Simulation summary

compound; symmetry; case; functional; result
ordered Sc0.5In0.5N; No. 166; -; SevenNet-l3i5 (machine-learned potential); frequency of the lowest Γ-point optical mode (negative values denote imaginary frequencies) 130.8 cm⁻¹
TiRuO4; No. 113; +0.5% axial strain in the [001] direction; SevenNet-0 (machine-learned potential); "strain energy per atom 0.158 meV per atom; tension-positive uniaxial stress 0.892 GPa"
Pd2PSb2Br; No. 4; -; PET-OMat-S (machine-learned potential); "Voigt–Reuss–Hill shear modulus 24.09 GPa; isotropic Young's modulus in the Voigt–Reuss–Hill (VRH) scheme 65.77 GPa; Poisson's ratio (Hill) 0.365; longitudinal wave velocity of the polycrystalline aggregate 3.959 km/s; transverse acoustic velocity vT in polycrystalline form 1.824 km/s; Debye temperature from elastic constants 219.4 K"
GeSi2O6; No. 5; under biaxial strain of +1% in the (001) plane; SCAN; calculated band gap Eg 5.13 eV
Ag2CrO4; No. 63; -; DFT-PBEsol; calculated lowest direct band-gap energy E_dir 1.033 eV
Cu2CoVF7; Imma; -; PBE+U; ΔHf -2.16 eV per atom
SnGeSi4O12; No. 5; at 2 GPa; rigid-ion Morse (force field); average volume per atom 13.3 Å^3/atom
TiGe2O6; C2; -; DFT-PBE; average volume per atom 15.8 Å^3/atom